First-principles data

amorphous In-Ga-Zn oxide (In:Ga:Zn = 1:1:2), defect-free, quenched sample 7 by LAK ΔSCF on r2SCAN geometries (remark: such values missed their lab check; a learned potential made the glass) => change in the mean binding-energy difference O 1s less In 3d (relative to crystalline In2O3) 0.11 eV, change in the mean binding-energy difference O 1s less Ga 2p (relative to crystalline β-Ga2O3) -0.28 eV, change in the mean binding-energy difference O 1s less Zn 2p (relative to crystalline ZnO) -0.34 eV
amorphous In-Zn oxide (In:Zn = 2:1), defect-free, quenched sample 5 by r2SCAN ΔSCF (remark: such values missed their lab check; a learned potential made the glass) => change in the mean binding-energy difference O 1s less In 3d (relative to crystalline In2O3) -0.08 eV, change in the mean binding-energy difference O 1s less Zn 2p (relative to crystalline ZnO) -0.63 eV
a-In-Zn-O (cation ratio In:Zn = 1:5), defect-free, quenched sample 3 by LAK ΔSCF on r2SCAN geometries (remark: such values missed their lab check; a learned potential made the glass) => change in the mean binding-energy difference O 1s less In 3d (relative to crystalline In2O3) -0.04 eV, change in the mean binding-energy difference O 1s less Zn 2p (relative to crystalline ZnO) -0.41 eV